Compound & Space group & Functional & Result \\
\hline
triclinic SnSi$_3$S$_4$Se$_4$ & No. 1 & DFT (PBEsol) & average distance d$_{avg}$ from Sn to the 4 nearest atoms 2.490 angstrom \\
Sn3Pb3Ge6Si8 & Pm & DFT (PBE) & average distance d$_{avg}$ from Sn to the 4 nearest atoms 2.619 angstrom; average distance d$_{avg}$ from Pb to the 4 nearest atoms 2.676 angstrom \\
monoclinic MgSnO$_2$ & No. 11 & DFT (PBE) & average distance d$_{avg}$ from Sn to the 4 nearest atoms 2.218 angstrom \\
triclinic Mg$_4$Ge$_2$SnSiN$_8$ & No. 1 & DFT (PBEsol) & average distance d$_{avg}$ from Sn to the 4 nearest atoms 2.052 angstrom \\
monoclinic HfSnGeSi$_3$N$_8$ & No. 6 & DFT (PBE) & average distance d$_{avg}$ from Sn to the 4 nearest atoms 2.043 angstrom; average distance d$_{avg}$ from Hf to the 4 nearest atoms 2.027 angstrom \\
monoclinic Ge$_2$SnN$_4$ & No. 6 & DFT (PBEsol) & average distance d$_{avg}$ from Sn to the 4 nearest atoms 2.013 angstrom \\
SnSi2Ge3 & Cmc21 & DFT (PBEsol) & average distance d$_{avg}$ from Sn to the 4 nearest atoms 2.636 angstrom \\
orthorhombic Sn$_2$GeSi$_{21}$ & No. 35 & DFT (PBE) & average distance d$_{avg}$ from Sn to the 4 nearest atoms 2.584 angstrom \\
monoclinic Si$_4$SnGe$_3$ & No. 11 & DFT (PBEsol) & average distance d$_{avg}$ from Sn to the 4 nearest atoms 2.567 angstrom; average distance d$_{avg}$ from Ge to the 4 nearest atoms 2.434 angstrom \\
monoclinic Sn$_3$GeSi$_8$ & No. 8 & DFT (PBEsol) & average distance d$_{avg}$ from Sn to the 4 nearest atoms 2.560 angstrom \\
monoclinic SnSiGe$_2$ & No. 8 & DFT (PBE) & average distance d$_{avg}$ from Sn to the 4 nearest atoms 2.658 angstrom \\
monoclinic GeSn$_5$N$_8$ & No. 6 & DFT (PBEsol) & average distance d$_{avg}$ from Sn to the 4 nearest atoms 2.040 angstrom \\
monoclinic SnPbGe$_2$Si$_2$ & No. 8 & DFT (r2SCAN) & average distance d$_{avg}$ from Sn to the 4 nearest atoms 2.688 angstrom; average distance d$_{avg}$ from Pb to the 4 nearest atoms 2.706 angstrom \\
SnGeSi4 & P-1 & DFT (PBEsol) & average distance d$_{avg}$ from Sn to the 4 nearest atoms 2.590 angstrom \\
triclinic Mg$_4$SnGeSi$_2$N$_8$ & No. 1 & DFT (PBE) & average distance d$_{avg}$ from Sn to the 4 nearest atoms 2.063 angstrom \\
monoclinic Sn$_3$SiO$_8$ & No. 5 & DFT (PBE) & average distance d$_{avg}$ from Sn to the 4 nearest atoms 1.974 angstrom \\